* Mg5RhIn2 (space group No. 38): SCAN+rVV10 density of states N(E) averaged over approximately E_F ± 0.4 eV 0.298 states/eV per atom
* WRh3 (space group No. 12), N_{i}^×, 32-atom cell: HSE density of states N(E) averaged over approximately E_F ± 0.4 eV 0.540 states/eV per atom
* URhAl (space group No. 189), Ru_{Rh} (next to 6 Al and 3 U), 16.7% Ru: GGA-PBEsol density of states N(E) averaged over approximately E_F ± 0.4 eV 1.728 states/eV per atom, near-E_F spin polarization 48.51 %, total magnetic moment per cell 10.65 μ_B, highest spin magnetic moment among all atomic sites 1.551 μ_B
* Cd2Zn3S4Se (space group Imm2), (100) surface, 3.9 Å film: r2SCAN+rVV10 (remark: doubtful: it includes the strain energy of another functional's geometry) γ_surf 0.49 J/m2
* Y3Cu2Ag (space group P4/mmm): PET-MAD-S 1.6 (machine-learned potential) B_0 69 GPa
* Zr3Ti3GaSb2 (space group No. 189), Sb_{i}^×, 27-atom cell: GGA-PBEsol density of states N(E) averaged over approximately E_F ± 0.4 eV 0.724 states/eV per atom
* La2Cu4As3P (space group No. 38): r²SCAN average distance from As to its 4 nearest neighbors 2.460 angstrom
* Sc3SiC (space group Pm-3m), Pb substituting for Si, 1 in 8: MACE-MPA-0 (machine-learned potential) substitution energy 0.04 eV
* Rb2NaMnF6, (100)-oriented film, about 12 Å thick, with Br for the outermost F: HSE density of states N(E) averaged over approximately E_F ± 0.2 eV 0.040 states/eV per atom, near-E_F spin polarization 10.11 %, highest spin magnetic moment among all atomic sites 4.017 μ_B
* CdI2-type SiS2 (space group P-3m1), sheet, 3 layers: HISS electron affinity χ 4.72 eV
* In2GeS (space group No. 122), (110)-oriented surface, 4.2 Å film: HSE γ_surf 0.35 J/m2
* GaS2 (space group No. 2), 2D sheet, 1 layer: r2SCAN+D3(BJ) formation energy from the elements -0.57 eV atom⁻¹
* Ca3La2 (space group No. 166), (11-20)-oriented surface, 3.7 Å film: GGA-PBEsol γ_surf 0.74 J/m2
* Nb4NiInC2 (space group P-6m2), (11-20) surface, 7.8 Å film: BLYP (remark: doubtful: it includes the strain energy of another functional's geometry) γ_surf 1.85 J/m2
* Ag2In5Sn (space group No. 8), (010)-oriented surface, 6.4 Å film: GGA-PBEsol γ_surf 0.42 J/m2
* CaLa3Pt8 (space group No. 8), K_{La} (next to 1 Ca, 3 La and 12 Pt), 1 in 9: GGA-PBEsol density of states N(E) averaged over approximately E_F ± 0.4 eV 0.557 states/eV per atom